First-principles data

* MoO(OH)Cl(ads) on β-Mo2N(001) (Mo/N-term.): rev-vdW-DF2 (remark: this method missed its lab check) formation energy relative to Mo(s), HCl(g), H2O(g) and H2(g) -3.67 eV
* Cu2O(100) model of the Cu native oxide, with 5.6 bridging OH sites per nm², reaction O-H* + Ru(tmm)(CO)3 → O-Ru(CO)3(tmm·H)* (Ru(tmm)(CO)3 = tricarbonyl(trimethylenemethane)ruthenium) at a full inhibitor layer of aniline (bound by aniline + OH* → C6H6N* + H2O; 4.2 per nm²), less one molecule per cell,, slab cell with a surface area of 1.43 nm²: r²SCAN+rVV10 (remark: not checked against measurements; from a constrained structure, not a true saddle) ΔETS (vs. separated reactants) 1.13 eV, transition-state energy relative to the adsorbed state 1.81 eV, increase in TS energy caused by the inhibitor, relative to the uninhibited surface, each at its best site 0.94 eV
* β-Ga2O3 (space group C2/m), N on O's site next to a vacancy of O, charge 0, spin 1/2, on the O site with 3 Ga at a mean 1.91 Å and the O site with 4 Ga at a mean 2.01 Å, about Cs symmetry, nucleus: O with 3 Ga at 1.84 to 1.95 Å, 3.25 Å from the atom with the most spin, mean of 2 alike: DD-PBE0 on HSE06 geometries (remark: this charge is never the stable one) ¹⁷O hyperfine coupling (Axx + Ayy + Azz)/3 -13.1 MHz, uniaxial hyperfine constant b of the oxygen-17 nucleus (A∥ = a + 2b) -1.90 MHz, ¹⁷O quadrupole coupling constant 4.92 MHz, N↑ − N↓ in the atom's Voronoi cell 0.023 electrons
* Si(110) with a single hydrogen atom chemisorbed on each first-layer silicon atom, etch step (*Si)(*SiH)SiCl2 + HCl(g) → (*Si)SiCl3 + *SiH2 (HCl breaking the Si-Si chain bond; once the site has reacted with 1 HCl), 1.25 nm² slab model: RPBE//r²SCAN+rVV10 (remark: r2SCAN+rVV10 missed its lab check on barriers) ΔE‡ relative to the adsorbed reactants 1.83 eV, transition state energy ETS referenced to the free reactants 1.86 eV, reverse barrier 0.83 eV
* Ta (space group P42/mnm), interstitial Cu: RPBE on r²SCAN geometries (remark: not checked against measurements) solution energy of Cu relative to bulk Cu 2.46 eV
* an O vacancy in a stack of amorphous HfO2 between TiN(001) electrodes with 5.2 more O per nm², 8.0 Å from the electrode's outer plane at interface 2, in the amorphous HfO2, at a site bonded to 4 Hf, 8.6×10¹³ per cm²: DFT-HSE06 (remark: one site in one model; only metastable here; includes a wider rearrangement of the stack; not checked against measurements) E_form (EF = electrode Fermi level, μ referenced to molecular O2) 4.84 eV, scavenging energy of this site's O into the electrode onto an inner N site, the displaced N moving towards or into the interface (negative if favorable) 5.51 eV, energy to move O from this site to the nearer interface (negative if favorable) 3.34 eV
* a 2-atom Rh cluster on α-cristobalite SiO2(101) with 4.9 single silanols per nm², unreacted with the surface: r²SCAN+rVV10 (remark: this method missed its lab check; rests on an intact structure that is metastable against reacting with the surface) energy of the heaped or upright form less the flat-lying form 0.10 eV
* a-InGaZnO (In:Ga:Zn = 3:2:1), interstitial H (charge 0; as H on metal; nearest metals Ga at 1.9 Å, In at 2.4 Å, In at 2.5 Å, In at 2.6 Å and Ga at 2.9 Å): LAK on r²SCAN geometries (remark: not checked against measurements; a learned potential made the glass; this form is never the stable one in HSE06) standard deviation σ of the entire In, Ga and H hyperfine pattern in ESR 28.0 mT, rms width of the whole ESR spectrum from In, Ga and H hyperfine coupling with the dominant nucleus omitted 20.9 mT, spin participation ratio (as a fraction of a cell of about 170 atoms) 0.029
* gaseous RuHF5: ωB97M-V//PBE0-D3(BJ) (remark: a species has a lower, rearranged form) spin multiplicity of the lowest-energy spin state 3
* aqueous reaction Si(NH2)3(N(CH3)2) + H3PO4 → CH3(NHCH3) + Si(NH2)3(OP(O)(OH)2), 1 mol dm⁻³ in pure water, undissociated forms, no explicit solvent: PBE0-D3(BJ)/SMD//B3LYP-D4 (remark: checked against only a few measurements) ΔrG(25 °C) -105.6 kJ/mol
* a-InGaZnO (In:Ga:Zn = 3:1:1), O atom (bonded to 2 In, 1 Ga and 1 Zn at 1.98 to 2.31 Å), sample 2, generated by quenching, no defect introduced: DFT-r2SCAN (remark: such values missed their lab check; a learned potential made the glass) C_Q(¹⁷O) 3.76 MHz, asymmetry parameter of the nuclear quadrupole interaction 0.15
* α-quartz germanium(IV) oxide, Ge vacancy, charge -3, spin 1/2, about C1 symmetry, nucleus: O with 2 Ge at 1.74 to 1.75 Å, 2.95 Å from the atom with the most spin: DFT-HSE06 (remark: this charge is never the stable one) smallest-magnitude principal value of the ¹⁷O hyperfine tensor -5.11 MHz, ¹⁷O HFC principal value Aii (second largest in magnitude) -5.13 MHz, largest-magnitude principal value of the ¹⁷O hyperfine tensor -11.3 MHz, core spin-polarisation contribution to A_iso(¹⁷O) 1.33 MHz
* Os (space group P63/mmc), free-standing 1.5 nm diameter [0001] nanowire, 54 atoms per repeat: PBEsol on rescaled r²SCAN geometries (remark: functionals differ widely on its moments) maximum atomic magnetic moment 0.29 μ_B, lowest signed atom-resolved magnetic moment (positive along the largest moment) -0.15 μ_B, sum of local magnetic moments per 54-atom cell 3.12 μ_B
* layer-doped t-HfO2 (P42/nmc, Zr cation fraction 50%, adjacent cation planes parallel to the polar phase's bc plane filled in succession), unstrained Hf16Zr16O64 supercell: DFT-r2SCAN (remark: not checked against measurements) average high-frequency dielectric constant ε∞ 4.91
* H_i in a supercell of a-HfO2 between TaN(001) electrode slabs with an added 4.8 O per nm², 9.6 Å from the electrode's outermost atomic layer at interface 1, in the amorphous HfO2, 8.0×10¹³ cm⁻²: LAK (remark: one site in one model; includes a wider rearrangement of the stack; only one void was searched; not checked against measurements) E_form (EF = electrode Fermi level, μ referenced to molecular H2) -0.25 eV
* V_O with added H near the a-HfO2/a-InGaZn4O7 interface, distance from interface 1 into the amorphous InGaZn4O7: 1.8 Å: DFT-HSE06 (remark: one site in one model; the passivant doesn't stay bonded at the defect) net spin moment, q = +1 0.00 μ_B, distance from the H atom to its nearest bonded neighbor, O, in the +1 charge state 1.014 Å, Q(H) from IAO analysis, charge state +1 0.34 e
* CH3CC adsorbate on Al3Ti(110), Al-terminated: r²SCAN+rVV10//rev-vdW-DF2 (remark: the same calculation in rev-vdW-DF2 missed its lab check) E_form using CH4 gas and H2 gas as references 3.92 eV
* Zn impurity at the hcp Ru (11-23)[1-100] symmetric tilt GB, substitutional (Ru replaced), solute loading 3.63 atoms per nm²: r²SCAN + Landauer transport (remark: this method missed its lab check on pure metals' clean boundaries; may not be converged) segregation-induced change in GB specific resistance 0.013 fΩ m², RA product 0.663 fΩ m², average reflection probability R 53.6 %, area-normalised Landauer conductance, G/A 0.8082 ×10¹⁵ S/m²
* CHCC adsorbed on Mo(110): rev-vdW-DF2 (remark: this method missed its lab check) E_form using CH4 gas and H2 gas as references 2.62 eV
* wurtzite gallium mononitride (space group P6_3mc, #186), Mo atom occupying a Ga lattice site, charge state +3: DFT-PBEsol (remark: from a small supercell, whose images affect the defect strongly) radial distance R of the 4 nearest N atoms from Mo 1.87 Å, Mo–N stretching force constant for the 4 nearest N neighbors 19.1 eV/Å²
* amorphous Si3N4 bearing 4.3 fluorine atoms and 4.3 NH groups per square nanometer, reaction BuSH → SBu* + H* (by S-H scission, opening one of the surface's Si-N bonds; BuSH = butanethiol), slab cell with a surface area of 1.16 nm²: HSE06-D3(BJ)//r²SCAN+rVV10 (remark: not checked against measurements; its edge-sharing tetrahedra may be unusually reactive; one patch of a glass that a learned potential made; the slab has a lower form) reaction energy with the products still adsorbed, referenced to the separated reactants -0.72 eV
* amorphous InGaZnO4, Ga atom (bonded to 5 O; to 4 O without the defect; 2.96 Å from the defect) at interstitial H (charge +1; as a hydroxyl; nearest metals Zn at 2.5 Å, In at 2.6 Å, Ga at 3.0 Å, In at 3.0 Å and In at 3.2 Å): DFT-r2SCAN (remark: not checked against measurements; a learned potential made the glass; includes a lasting rearrangement of the glass; without the cell's charged background, about 0.2 eV higher per unit of positive charge; with the core hole its sign may differ) ΔEB(Ga 1s, initial state) with respect to the pristine-film Ga average -0.06 eV, Ga 1s BE shift (initial state only, same atom, defective minus pristine) -0.15 eV
* Si–O bond-breaking reaction SiF3-OGe(OH)3 + F⁻ in water (SiGe oxide cluster model), explicit solvation by 3 further H2O, 1 mol dm⁻³ etchant, by an associative mechanism: ωB97M-V/SMD//B3LYP-D4 (remark: this method missed its lab check) gas-phase ΔEel part of the activation Gibbs energy at 25 °C 123.1 kJ/mol, continuum solvation term of the activation Gibbs energy ΔG‡ at 25 °C -85.1 kJ/mol, ZPE part of the Gibbs barrier (25 °C) -6.8 kJ/mol, finite-temperature enthalpy correction to the Gibbs free energy barrier (without ZPVE) at 25 °C -7.5 kJ/mol, -TΔS term in the Gibbs free energy barrier at 25 °C 16.8 kJ/mol
* a-InGaZnO (In:Ga:Zn = 5:1:3), O atom (bonded to 3 In; 3.27 Å from the defect) at interstitial H (charge -1; as H on metal; nearest metals In at 2.0 Å, In at 2.1 Å, In at 2.3 Å, Zn at 2.8 Å and Ga at 3.4 Å): LAK on r²SCAN geometries (remark: such values missed their lab check; a learned potential made the glass; usually not the lowest form at this charge) C_Q(¹⁷O) 4.53 MHz